- short-circuited TaC(111)/GaN(0001)/TaC(111) capacitor with a wurtzite film and C-terminated electrodes, 8 cation planes thick, rock-salt TaC strained to fit the film, single domain: r2SCAN+rVV10 (remark: the same calculation in HSE06 missed its lab check; an interface reacted; in GaN, electron barriers came out too high and hole barriers too low) n-type Schottky barrier with polarisation pointing away from the interface 0.68 eV, conduction-band offset from the electrode Fermi level (P toward the interface) 1.58 eV, hole Schottky barrier height with polarization pointing away from the interface 1.62 eV, hole barrier Φ_h at the interface with positive bound polarization charge 0.73 eV
- MFM capacitor at V = 0 (film: Pca21 Hf₀.₅Zr₀.₅O₂ (111), both electrodes: Ru (0001)), 6 cation planes thick, ordered alloy, at -1% biaxial strain, hcp Ru strained to fit the film, abrupt single-domain model, polarization counted from cubic fluorite: PBEsol on r2SCAN+rVV10 geometries (remark: the same calculation in HSE06 missed its lab check) n-type Schottky barrier with polarisation pointing away from the interface 1.55 eV, conduction-band offset from the electrode Fermi level (P toward the interface) 1.76 eV, hole Schottky barrier height with polarization pointing away from the interface 2.49 eV, hole barrier Φ_h at the interface with positive bound polarization charge 2.29 eV
- a shorted capacitor of tetragonal (P4mm) BaTiO3 (001) between Ni-ended NiAl(001) electrodes, 17 cation planes thick, ending in BaO, CsCl-type NiAl strained to fit the film, abrupt single-domain model: r2SCAN+rVV10 (remark: the same calculation in HSE06 missed its lab check) n-type Schottky barrier with polarisation pointing away from the interface 0.67 eV, conduction-band offset from the electrode Fermi level (P toward the interface) 0.44 eV, hole Schottky barrier height with polarization pointing away from the interface 1.55 eV, hole barrier Φ_h at the interface with positive bound polarization charge 1.78 eV
- short-circuited TiC(111)/Hf₀.₅Zr₀.₅O₂(001)/TiC(111) capacitor with a polar Pca2_1 film and Ti-terminated electrodes, 8 cation planes thick, ordered alloy, rock-salt TiC strained to fit the film, abrupt single-domain model, polarization counted from cubic fluorite: spin-polarized r2SCAN+rVV10 on geometries relaxed without spin (remark: the same calculation in HSE06 missed its lab check; the film became distorted at an interface) n-type Schottky barrier with polarisation pointing away from the interface 0.72 eV, conduction-band offset from the electrode Fermi level (P toward the interface) 0.48 eV, hole Schottky barrier height with polarization pointing away from the interface 3.86 eV, hole barrier Φ_h at the interface with positive bound polarization charge 4.10 eV
- a shorted capacitor of wurtzite AlN (0001) between W(110) electrodes, 10 cation planes thick, bcc W strained to fit the film, abrupt single-domain model: TASK on r2SCAN+rVV10 geometries (remark: the same calculation in HSE06 missed its lab check) n-type Schottky barrier with polarisation pointing away from the interface 2.85 eV, conduction-band offset from the electrode Fermi level (P toward the interface) 3.77 eV, hole Schottky barrier height with polarization pointing away from the interface 3.18 eV, hole barrier Φ_h at the interface with positive bound polarization charge 2.26 eV
- MFM capacitor at V = 0 (film: Pca21 Hf₀.₅Zr₀.₅O₂ (001), both electrodes: W (110)), 8 cation planes thick, ordered alloy, bcc W strained to fit the film, abrupt single-domain model, polarization counted from cubic fluorite, with Y in place of all the outermost cations and 1/2 O removed for each outermost cation at its top interface, polarized toward the top interface: LDA on r2SCAN+rVV10 geometries (remark: the same calculation in HSE06 missed its lab check) n-type Schottky barrier with polarisation pointing away from the interface 1.14 eV, conduction-band offset from the electrode Fermi level (P toward the interface) 0.77 eV, hole Schottky barrier height with polarization pointing away from the interface 2.83 eV, hole barrier Φ_h at the interface with positive bound polarization charge 3.20 eV
- wurtzite-phase Al₀.₆₇Sc₀.₃₃N(0001) layer between two aluminum (111) contacts held at the same potential, 8 cation planes thick, ordered alloy with zigzag chains of the rarer cation, fcc Al strained to fit the film, abrupt single-domain model, with 1 N added for each outermost cation at its top interface, polarized toward the top interface: PBEsol with a finer k-mesh on r2SCAN+rVV10 geometries (remark: the same calculation in HSE06 missed its lab check; an electrode reconstructed; a band edge is near the Fermi level in r2SCAN+rVV10, so carriers may spill into the film) n-type Schottky barrier with polarisation pointing away from the interface 0.54 eV, conduction-band offset from the electrode Fermi level (P toward the interface) -0.11 eV, hole Schottky barrier height with polarization pointing away from the interface 2.14 eV, hole barrier Φ_h at the interface with positive bound polarization charge 2.78 eV
- short-circuited TiB₂(0001)/HfO₂(001)/TiB₂(0001) capacitor with a polar Pca2_1 film and B-terminated electrodes, 8 cation planes thick, AlB2-type TiB2 strained to fit the film, abrupt single-domain model, polarization counted from cubic fluorite: PBEsol with a finer k-mesh on r2SCAN+rVV10 geometries (remark: the same calculation in HSE06 missed its lab check) n-type Schottky barrier with polarisation pointing away from the interface 2.18 eV, conduction-band offset from the electrode Fermi level (P toward the interface) 2.65 eV, hole Schottky barrier height with polarization pointing away from the interface 2.30 eV, hole barrier Φ_h at the interface with positive bound polarization charge 1.83 eV
- T-phase (P4mm) KNbO₃ (001) layer between two grounded Pd (001) contacts, 17 cation planes thick, ending in KO, fcc Pd strained to fit the film, abrupt single-domain model: PBEsol on r2SCAN+rVV10 geometries (remark: the same calculation in HSE06 missed its lab check) n-type Schottky barrier with polarisation pointing away from the interface 1.24 eV, conduction-band offset from the electrode Fermi level (P toward the interface) 0.57 eV, hole Schottky barrier height with polarization pointing away from the interface 0.31 eV, hole barrier Φ_h at the interface with positive bound polarization charge 0.97 eV
- short-circuited SrRuO₃/PbTiO₃/SrRuO₃ (001) capacitor with a tetragonal P4mm film and SrO-terminated electrodes, 17 cation planes thick, ending in TiO2, cubic perovskite SrRuO3 strained to fit the film, abrupt single-domain model, with Zr in place of all the outermost cations at its top interface, polarized toward the top interface: spin-polarized r2SCAN+rVV10 on geometries relaxed without spin (remark: the same calculation in HSE06 missed its lab check; sensitive to spin; a band edge is near the Fermi level in r2SCAN+rVV10, so carriers may spill into the film) n-type Schottky barrier with polarisation pointing away from the interface 1.57 eV, conduction-band offset from the electrode Fermi level (P toward the interface) 0.20 eV, hole Schottky barrier height with polarization pointing away from the interface 0.40 eV, hole barrier Φ_h at the interface with positive bound polarization charge 1.78 eV
- short-circuited LaNiO₃(001)/HfO₂(001)/LaNiO₃(001) capacitor with a polar Pca2_1 film and NiO₂-terminated electrodes, 8 cation planes thick, cubic perovskite LaNiO3 strained to fit the film, abrupt single-domain model, polarization counted from cubic fluorite: spin-polarized r2SCAN+rVV10 on geometries relaxed without spin (remark: the same calculation in HSE06 missed its lab check; the electrode is strained by up to 6.6%; an electrode reconstructed; a band edge is near the Fermi level in r2SCAN+rVV10, so carriers may spill into the film) n-type Schottky barrier with polarisation pointing away from the interface 4.92 eV, conduction-band offset from the electrode Fermi level (P toward the interface) 4.61 eV, hole Schottky barrier height with polarization pointing away from the interface 0.03 eV, hole barrier Φ_h at the interface with positive bound polarization charge 0.34 eV
- MFM capacitor at V = 0 (film: Pca21 Hf₀.₅Zr₀.₅O₂ (001), both electrodes: Mo (110)), 8 cation planes thick, ordered alloy, bcc Mo strained to fit the film, abrupt single-domain model, polarization counted from cubic fluorite, with 1/2 F added for each outermost cation at its top interface, polarized away from the top interface: TASK on r2SCAN+rVV10 geometries (remark: the same calculation in HSE06 missed its lab check) n-type Schottky barrier with polarisation pointing away from the interface 1.71 eV, conduction-band offset from the electrode Fermi level (P toward the interface) 1.83 eV, hole Schottky barrier height with polarization pointing away from the interface 3.62 eV, hole barrier Φ_h at the interface with positive bound polarization charge 3.50 eV